First-principles data

When the band of the O-H stretch of OH bonded to two Hf (2 modes per cell) at the reacting site before the step O-H* + MoO2Cl2 → O-MoO2Cl* + HCl on a-HfO2 (6.7 OH/nm²) (lateral cell size 1.2 nm²) is calculated with PBEsol (remark: not checked against measurements; one small patch, and a learned potential made the glass), the infrared intensity (per cell, field normal to the surface) is 65 km/mol.